According to DD-r2SCANH with spin-orbit coupling, zinc iodide [I-42d] has a calculated band gap E_g of 4.54 eV. When ZnI2 (I41/acd) is measured, the band gap is 4.75 eV. At the r2SCAN+rVV10 level, RbGaF4 [P4/mbm] shows a calculated band gap E_g of 6.62 eV. At the HSE level, the Na-Cd-Bi compound NaCdBi [Pnma] shows a calculated band gap E_g of 0.00 eV. At the HSE level, HfPI [Pmmn] shows a calculated band gap E_g of 0.69 eV. According to r2SCAN+rVV10, Sn3CoPO4 [R3m] has a calculated band gap E_g of 1.13 eV. According to r2SCAN+rVV10, LiCu2P2 (lithium copper phosphide) [I4/mmm] has a calculated band gap E_g of 0.00 eV. At the GW (G0W0 from r2SCAN) level, Ra2TiO4 (radium titanium oxide) [C2/m] shows a calculated band gap E_g of 5.50 eV. According to r²SCAN, the Sr-Pd-Zn compound SrPd3Zn2 [P-3m1] has a calculated band gap E_g of 0.00 eV. According to HSE, Cd2LaSbO6 [R3] has a calculated band gap E_g of 3.45 eV. According to r2SCAN+rVV10, LiAlS2 [Pna21] has a calculated band gap E_g of 4.72 eV. According to HSE, ceria (CeO2) has a calculated band gap E_g of 3.56 eV. Measurements on it find a band gap of 3.2 eV (bulk). According to HSE, Al3Li5Si2P2 [P-4m2] has a calculated band gap E_g of 0.95 eV. At the DD-RSH-CAM with spin-orbit coupling level, Tl3InCl4 (thallium indium chloride) [R-3m] shows a calculated band gap E_g of 2.45 eV. At the HSE level, K2CoInH6 (potassium cobalt indium hydride) [Fm-3m] shows a calculated band gap E_g of 1.55 eV. According to HSE, Cs2PbBi2Te5 (cesium lead bismuth telluride) [R3m] has a calculated band gap E_g of 1.24 eV. According to HSE, Cs2S [Fm-3m] has a calculated band gap E_g of 2.86 eV.